When Ag5Zn4Al [P4/mmm] is calculated with PET-OMAD-S (machine-learned potential), the C<sub>44</sub> is 58.23 GPa and the ν (Hill average) is 0.410.
When Y9Al3SO2 [P-3m1] (+1.5% uniaxial strain along [0001], other dimensions held) is calculated with HISS, the D(E) averaged from about 0.4 eV below to about 0.4 eV above E<sub>F</sub> is 0.597 states/eV per atom.